AgAlSe2 [Pna21], lattice parameters set to AgAlS2 values; r2SCAN (remark: doubtful: a control may not isolate what it is meant to, or may not be quite as described); direction-averaged hole mass mh (harmonic mean): 1.173 m_e
TiWCu2Rh2 [Imm2]; r2SCAN+SOC; volume: 13.9 Å³ per atom
LiNaAl2Se4 [I-42m]; PBEsol (remark: without LO-TO splitting); highest-frequency Γ mode without LO–TO splitting: 413 cm-1
C8H26Al2N4 [P-1], +2% biaxial strain in the (001) plane; r2SCANh; calculated electronic band gap: 4.86 eV
Y2ZnMnO6 [C2/m], AFM, alternating (110) planes; PBEsol; highest spin moment of any atom: 2.392 Bohr magnetons; energy referenced to the solution from a ferromagnetic initial guess: -6.51 meV per Mn atom
Ge2Sn2TeSSe2 [Cm], P = 1 GPa; vdW-DF-C09; calculated Eg (direct): 0.447 eV
Fe2Rh5Pt [I4/mmm]; PBEsol; E_form: -0.06 eV atom⁻¹
Mg2SnCdS4 [C2/m], on the lattice of Mg2SnCdSe4; HSE06; calculated electronic band gap: 1.56 eV